Simulation summary

Calculations on cubic Cs<sub>3</sub>Sb with HSE06 hybrid DFT yield a heat of formation of -0.39 eV per atom.

Calculations on warwickite-type MgGaO(BO<sub>3</sub>) with r2SCAN meta-GGA yield a magnetic moment per atom of 0.00 μB/atom.

With HSE06 hybrid DFT, we obtain for SrZn2O3 (Cmc21) a heat of formation of -1.94 eV per atom.

With r2SCAN+rVV10, from the optical spectrum, we obtain for PbZrCl2 (P-6m2) a Drude plasma energy ħω_p of 4.96 eV.

Calculations on Ac<sub>3</sub>InO<sub>6</sub> (R-3) with r2SCAN meta-GGA yield a DOS effective mass of electrons m<sub>de</sub> of 0.38 m₀, a minimum directional electron effective mass of 0.38 m₀, a maximum directional electron effective mass of 0.42 m₀, an energy separation to the next conduction band at the CBM of 1.94 eV, a valence-band DOS effective mass of 10.00 m₀ and a minimum eigenvalue of the hole effective-mass tensor of 3.19 m₀.

With DFT (PBEsol), we obtain for Zr<sub>2</sub>Nb<sub>3</sub>Mo (R-3m) an ω<sub>ln</sub> of 15.2 meV, a λ<sub>L</sub> (clean limit) of 56 nm, a ξ<sub>0</sub> (clean limit) of 32 nm, a superconducting gap anisotropy on the Fermi surface of 46 % and a twice the first moment of the Eliashberg function α²F(ω) of 252 meV².

With r2SCAN meta-GGA, we obtain for NaCu2S2 (P-3m1) a heat of formation of -0.65 eV per atom.

Calculations on Mg2In (I41/amd) with r2SCAN meta-GGA yield a magnetic moment per atom of 0.00 μB/atom.